The ligand transfer F* + HCOOH → HCOO* + HF, which hands HCOO to a top Mg atom (originally bonded to 5 F) on MgF2(110) facet (periodic surface cell, 1.58 nm² in area) was studied in r2SCAN+rVV10, where its length of the new O-Mg bond in the product equals 2.04 Å.